a freestanding (110)-oriented monoclinic Hf₀.₅Zr₀.₅O₂ (P21/c) thin film with a thickness of 8 cation layers (Hf/Zr in alternate layers, double-sided adsorption, 1 NH₃ per side, cell area 38 Å²) was studied in r²SCAN+rVV10 (remark: not checked against measurements), where its specific surface energy (mean of both faces, relative to the crystal and free NH3 at 0 K) equals 1.14 J m⁻², its E − E_ref (ref.: bulk monoclinic P21/c with isolated NH₃ at 0 K) equals 339.9 meV per cation, its relative energy of the parent bulk polymorph, referenced to bulk monoclinic P21/c equals 0.4 meV per cation and its reaction energy per NH₃ taken up by the bare film (negative if exothermic) equals -1.586 eV. a substrate-free HfO₂ film 6 cation layers thick, cut parallel to the (110) plane of the tetragonal P42/nmc crystal (3.6 × 3.6 × 5.2 Å cell setting, surface peroxide formed by adding 2 O per face per 26 Å² cell) was studied in LDA on r²SCAN+rVV10 geometries (remark: not checked against measurements; it may have no barrier to the lower form; only metastable), where its specific surface energy (mean of both faces, relative to the crystal and free O2 at 0 K) equals 1.55 J m⁻², its E − E_ref (ref.: bulk monoclinic P21/c with isolated O₂ at 0 K) equals 534.8 meV per cation and its absolute vacuum-level difference between the two surfaces equals 0.01 eV. a free-standing (010) film of 6 cation layers cut from polar orthorhombic (Pca21) ZrO2 (polar axis c, at -3% biaxial strain, bare) was studied in r²SCAN+rVV10 (remark: not checked against measurements; it may have no barrier to the lower form; only metastable), where its specific surface energy (mean of both faces, relative to the equally strained crystal) equals 2.13 J m⁻², its excess energy over the strain-free bulk monoclinic polymorph (P21/c) equals 671.0 meV per cation, its E − E_min (E_min: lowest energy found for this film) equals 149 meV per cation and its absolute vacuum-level difference between the two surfaces equals 0.03 eV.